monoclinic Mg2WMoO6 (P21/c) / r2SCAN+U / nearest-neighbour bond length d(W–O) 1.92 Å / nearest-neighbour bond length d(Mg–O) 2.02 Å / nearest-neighbour bond length d(Mo–O) 2.10 Å
tetragonal Ta2NbMo (P4/mmm) / r2SCAN meta-GGA / elastic stiffness C11 264 GPa / elastic stiffness C12 204 GPa / elastic stiffness C13 167 GPa / elastic stiffness C33 298 GPa / elastic stiffness C44 33.7 GPa / elastic stiffness C66 70.0 GPa
tetragonal Zr2FeAu (P4/mmm) / r2SCAN meta-GGA / ω_p 4.26 eV / rms band velocity at the Fermi level 4.16 ×10⁵ m/s / λ × ρ_0 12.1 ×10⁻¹⁶ Ω m² / smallest intraband plasma frequency 2.89 eV / largest principal value of ω_p 4.81 eV / best-axis ρλ 9.79 ×10⁻¹⁶ Ω m²
hexagonal Hf4AuSnN2 (P-6m2) / r2SCAN meta-GGA / ΔH_f -1.1 eV per atom
hexagonal Nb2SiC (P63/mmc) / r2SCAN meta-GGA / ρλ along the worst axis 20.1 ×10⁻¹⁶ Ω m²
rhombohedral KZn(BH4)3 (R3) / r2SCAN meta-GGA / rigidity modulus 2.0 GPa / elastic modulus (E) 5.5 GPa / negative ratio of transverse to axial strain 0.38 / theoretical density 1.27 g/cm³ / hydrostatic bulk modulus 7.7 GPa / universal anisotropy index (5G_V/G_R + K_V/K_R − 6) 10
monoclinic Na2ZnCoF6 (P21/c) / r2SCAN+U / B/G 2.26 / longitudinal elastic wave velocity (v_l) 5.53 km/s / v_t 2.92 km/s / average sound velocity 3.26 km/s / Θ_D 429 K / minimum lattice contribution to the thermal conductivity 1.2 W/m·K
tetragonal HfNi2Pd (P4/mmm) / r2SCAN meta-GGA / elastic stiffness C11 304 GPa / elastic stiffness C12 144 GPa / elastic stiffness C13 151 GPa / elastic stiffness C33 275 GPa / elastic stiffness C44 115 GPa / elastic stiffness C66 80.5 GPa